Calculated properties

WC run on Ag₂Cr₂SiS₆ [C2/m, monoclinic] (remark: not the ground state) finished: net spin moment = 0.55 μ_B/atom
optPBE-vdW run on Mg3PtPd [Cmcm], (010) surface, 15.9 Å film (remark: doubtful: it includes the strain energy of another functional's geometry) finished: surface formation energy = 0.69 J m-2
GGA-PBEsol run on KAg3CdC6N6 [P312], neutral Cd interstitial, 34-atom cell, from the pure elements (remark: doubtful: it relaxed to a cell whose proportions differ from the given one's by over 8%) finished: formation energy E_f = 0.90 eV
AM05 run on Mg₃Ga₂O₆ [R3m, rhombohedral] finished: calculated width of the largest electronic gap close to EF = 2.695 eV, calculated HOMO-LUMO gap = 2.695 eV
r²SCAN run on Ga2Al3N4P [I-4m2], As substituting for N (next to 4 Al), 1 in 20 finished: calculated width of the largest electronic gap close to EF = 0.246 eV, calculated HOMO-LUMO gap = 0.246 eV
SOGGA run on Hf₂V₂SiGe [Cmcm, orthorhombic] (remark: doubtful: it includes the strain energy of another functional's geometry) finished: formation energy = -0.75 eV per atom
SOGGA run on Ta₄GaB [P4/mcc, tetragonal], (101) face, 9.6 Å film (remark: doubtful: it includes the strain energy of another functional's geometry) finished: surface formation energy = 3.29 J m-2
optPBE-vdW run on YNi₄Sn₆ [I4̄2m, tetragonal], (100) face, 10.1 Å film finished: work function Φ = 4.45 eV
GGA-PBEsol run on Ni5Ag3 [Cmmm] finished: net spin moment = 0.25 μ_B/atom
HSEsol run on LaOBr [P4/nmm, tetragonal], (100) face, 12.3 Å film finished: ionization potential = 6.39 eV
r²SCAN run on CaYPt₂ [Amm2, orthorhombic] finished: near-Fermi-level density of states (DOS, window half-width ≈ 0.2 eV) = 0.416 states/eV per atom, average vF = 5.436 10⁵ m/s
r²SCAN run on Hf₂CoAl₃ [P6₃/mmc, hexagonal], neutral Al antisite on the Hf site, 36-atom cell finished: near-Fermi-level density of states (DOS, window half-width ≈ 0.4 eV) = 0.549 states/eV per atom, degree of spin polarisation around EF = 11.96 %, cell spin magnetic moment = 9.271 Bohr magnetons, maximum spin magnetic moment on a single atom = 1.146 Bohr magnetons
BLYP run on YCu₄Ga [Cmmm, orthorhombic], In atom occupying a Ga lattice site, 1 in 6 finished: near-Fermi-level density of states (DOS, window half-width ≈ 0.4 eV) = 0.474 states/eV per atom
WC run on FeCo₄ [I4/m, tetragonal] finished: near-Fermi-level density of states (DOS, window half-width ≈ 0.2 eV) = 1.148 states/eV per atom, degree of spin polarisation around EF = -75.46 %, maximum spin magnetic moment on a single atom = 2.703 Bohr magnetons
HSE12 run on AgBO2 [C2/c], (001) surface, 5.7 Å film finished: calculated band gap Eg = 4.48 eV
LDA run on In₄Ga₃As₃Sb₄ [P1, triclinic], P atom occupying an As lattice site (next to 4 In), 1 in 6 (remark: doubtful: it includes the strain energy of another functional's geometry) finished: energy of substitution = 0.02 eV
HSE06 run on Mg₃LaRh₈ [Cm, monoclinic], neutral Mg antisite on the Rh site (site 4 of 4), 36-atom cell finished: near-Fermi-level density of states (DOS, window half-width ≈ 0.4 eV) = 0.525 states/eV per atom
HISS run on InGaAl₃Sb₅ [R3m, rhombohedral] finished: calculated band gap Eg = 1.08 eV
PET-OMAD-S (machine-learned potential) run on Sc₅SeS₅ [C2/m, monoclinic] finished: atomic volume = 18.9 Å^3/atom
GGA-PBEsol run on PdAgSn₄ [P4/mmm, tetragonal], In atom occupying a Sn lattice site, 1 in 16 finished: near-Fermi-level density of states (DOS, window half-width ≈ 0.4 eV) = 0.433 states/eV per atom
PET-OMat-S (machine-learned potential) run on In₃Se₄ [C2/m, monoclinic], (110) face, 3.8 Å film finished: surface formation energy = 0.13 J m-2
r²SCAN run on HgZn₂S₃ [R3m, rhombohedral] finished: harmonic mean of the directional hole effective masses = 0.415 m₀
r²SCAN run on Zr₃Ni₄Si₂ [P31m, trigonal], neutral Ni antisite on the Zr site, 27-atom cell, from the pure elements finished: formation energy E_f = 2.23 eV
PET-MAD-S 1.6 (machine-learned potential) run on Pb₄ZnSnHg₂Te₈ [C2/m, monoclinic] finished: modulus of rigidity (Hill average) = 14.92 GPa, aggregate Young's modulus Y (VRH) = 40.09 GPa, highest zone-center phonon frequency of the computed cell = 113.5 cm^-1, Poisson's ratio (Hill) = 0.344, longitudinal sound speed in the polycrystalline material = 2.796 km/s, transverse acoustic velocity vT in polycrystalline form = 1.364 km/s
PBEsol+SOC run on AlB2-type USi₂, (112̄0) face, 6.0 Å film finished: work function Φ = 3.92 eV; vs measured: USi2 (phase not stated): work function 3 eV (thermionic emission)
HSE06 run on TaV₅C₆ [C2/m, monoclinic], (010) face, 13.3 Å film finished: near-Fermi-level density of states (DOS, window half-width ≈ 0.2 eV) = 0.312 states/eV per atom
SG4 run on PdPtAuZn [I4/mmm] finished: near-Fermi-level density of states (DOS, window half-width ≈ 0.4 eV) = 0.391 states/eV per atom
r2SCAN+D3(BJ) run on Li₂UBr₆ [P3̄1c, trigonal] (remark: not the ground state) finished: atomic volume = 28.6 Å^3/atom
PBEsol+DMFT run on FeGa₄Al [I4/mcm, tetragonal], Ge atom occupying an Al lattice site, 1 in 4 finished: largest lasting magnetic moment of any d shell in the paramagnetic regime = 0.476 Bohr magnetons, largest instantaneous d-shell moment m_inst = 1.734 Bohr magnetons
r2SCAN-L run on Ba2SrCaSe4 [P2/m] (remark: doubtful) finished: average electron effective mass = 0.43 m₀
BEEF-vdW run on PrNi₄Cd [F4̄3m, cubic] finished: near-Fermi-level density of states (DOS, window half-width ≈ 0.4 eV) = 2.096 states/eV per atom, maximum spin magnetic moment on a single atom = 0.227 Bohr magnetons
optB88-vdW run on SrScPt2In [I-4m2], neutral Pt vacancy, 25-atom cell, from the pure elements (remark: doubtful: it includes the strain energy of another functional's geometry) finished: formation energy E_f = 2.49 eV